Calculated properties

CuFeGaRhO₅ (P3m1, trigonal) was studied in r²SCAN+U+rVV10 (remark: with a gain too small to trust), where its spin-spiral rotation angle per unit length equals 764 ° per nm. Within r²SCAN+U, Cu₂CdO₄ (Fd3̄m, cubic) (remark: with a gain too small to trust) is found to have a spin-spiral rotation angle per unit length of 126 ° per nm, a spin-spiral period of 29 Å and an angle away from parallel or antiparallel alignment for the spiral's nearest rotating spins of 27 deg. Mg₄Ru₂O₉ (P3̄c1, trigonal) was studied in r²SCAN (remark: with a gain too small to trust), where its spin-spiral rotation angle per unit length equals 471 ° per nm and its spin-spiral period equals 8 Å. Within r²SCAN+U, Mg₂VO₃ (C2/m, monoclinic) is found to have a spin-spiral rotation angle per unit length of 503 ° per nm, a spin-spiral period of 7 Å and an angle away from parallel or antiparallel alignment for the spiral's nearest rotating spins of 75 deg. CuMgO2 (C2/m) was studied in r²SCAN+U (remark: with a gain too small to trust), where its spin-spiral rotation angle per unit length equals 308 ° per nm, its spin-spiral period equals 12 Å and its angle away from parallel or antiparallel alignment for the spiral's nearest rotating spins equals 82 deg.